{"compound": "Au2GaInS6", "space_group": "P1", "method": "DFT (PBEsol)", "atomic volume [Å³/atom]": 22.0}
{"compound": "Pt2V", "system": "(001) thin film, thickness ~13 Å, Ni replacing the outermost Pt atoms", "method": "rev-vdW-DF2", "computed band gap Eg [eV]": 0.00}